Simulation summary

Within RPBE, the (001) surface of CsPt5Ga8 [P4/mmm] (remark: relaxed again to a volume 9% larger than its try's) is found to have a H adsorption energy (RPBE) of -0.05 eV.